According to DFT-LDA, a neutral H interstitial in YAg6Al4 (P-6m2) (33-atom cell) has a density of electronic states g(E) within roughly 0.4 eV on either side of the Fermi level of 0.303 states/eV per atom.

At the DFT-LDA level, Ge2 Ti1 V2 (P4/mbm) shows a density of electronic states g(E) within roughly 0.4 eV on either side of the Fermi level of 0.633 states/eV per atom.